Q: What does r²SCAN+rVV10 give for the reaction Si-O + HBr → Si-Br + H-O of one molecule with one Si-O bond in amorphous Si$_{40}$O$_{70}$ (SiOₓ, x = 1.75) (site selected as typical, Si–O distance 1.63 Å, first shell of 4 O for the attacked Si and 2 Si for the leaving O, Si–O–Si = 137°) (remark: this method missed its lab check on reaction energies; the glass is a bond-switching model)?
A: The reaction energy (from the free gas and the empty glass, negative if favourable) is 1.40 eV.

Q: What does r2SCAN give for La on Hf's site next to La on Zr's site in HfZrO4 (space group Pc) (polar orthorhombic phase, Hf and Zr in alternate (001) planes, charge 0)?
A: The Bader charge of O (one atom 1.6 Å from the defect's centre) is -1.33 e, the Bader charge of O (one atom 1.7 Å from the defect's centre) is -1.31 e, the Bader charge of O (one atom 2.5 Å from the defect's centre) is -1.30 e, the Bader charge of O (one atom 2.9 Å from the defect's centre) is -1.32 e, the Bader charge of O (mean over 2 atoms 3.0 Å from the defect's centre) is -1.33 e and the Bader charge of Hf (one atom 3.1 Å from the defect's centre) is 2.65 e.